Rh-substituting Nb at the [001] symmetric tilt Σ5 (310) grain boundary in CsCl-type RhAl, Rh-site substitution at the site of greatest compression, GB area per solute 0.84 nm² / r²SCAN (remark: not checked against measurements) / segregation energy E$_{seg}$ (zero: solute substituting in bulk RhAl, negative: bound) 0.01 eV